Task: estimate the DFT (r2SCAN) result for V6Pd2CuAu (space group Amm2, #38).
Answer: lowest optical-branch frequency at the BZ center (negative for an imaginary mode) 78.48 cm⁻¹

Q: What does DFT (r2SCAN) give for CaO3 (space group Aea2) (+0.5% biaxial strain in the (001) plane)?
A: The lowest optical-branch frequency at the BZ center (negative for an imaginary mode) is 90.08 cm⁻¹, the mean electronic dielectric constant ε_∞ is 3.001 and the static refractive index n(0) averaged over directions is 1.732.

Q: What does DFT (LDA) give for 1T-platinum disulphide (space group P-3m1, #164) ([1-100], [0001] shear strain component = +3.38%) (remark: doubtful: it relaxed to a cell whose proportions differ from the given one's by over 8%)?
A: The lowest optical-branch frequency at the BZ center (negative for an imaginary mode) is 294.9 cm⁻¹.

Task: estimate the SOGGA11 result for Pb2SrS3 (space group Immm, #71).
Answer: lowest optical-branch frequency at the BZ center (negative for an imaginary mode) 56.88 cm⁻¹

Q: What does PET-MAD-S 1.6 (machine-learned potential) give for La2Cd4Zn2GaSn (space group C222, #21) (lattice fixed to that of La2Au4Zn2GaSn) (remark: doubtful: it relaxed to a cell whose proportions differ from the given one's by over 8%)?
A: The lowest optical-branch frequency at the BZ center (negative for an imaginary mode) is -27.85 cm⁻¹.

Q: What does PET-MAD-S 1.6 (machine-learned potential) give for Nb4Co3Ir (space group I4/mmm, #139) (uniaxial strain ∥ [110]: -1.5%)?
A: The lowest optical-branch frequency at the BZ center (negative for an imaginary mode) is 58.19 cm⁻¹.

Q: What does DFT-PBEsol give for Y3Sc2InN6 (space group C2/m)?
A: The lowest optical-branch frequency at the BZ center (negative for an imaginary mode) is -48.91 cm⁻¹.

Task: estimate the DFT-PBEsol result for Al3Ru2 (space group P-3m1) (on the lattice of Al3Ni2).
Answer: lowest optical-branch frequency at the BZ center (negative for an imaginary mode) 179.9 cm⁻¹